DFT results

formula & symmetry & functional & remark & energy of mixing from Sc2Pt4Zn3 and Sc2Pd4Zn3 in the C2/m structure [meV/atom] \\
\hline
Sc₂Pd₂Pt₂Zn₃ & No. 8 & vdW-DF2 & doubtful: it includes the strain energy of another functional's geometry & -13.21 \\